DFT results

Cr3C2 in P4/mbm, tetragonal (under biaxial strain of +1.5% in the (110) plane) was studied in rSCAN, where its density of states within about 0.2 eV of the Fermi energy equals 0.916 states/eV per atom.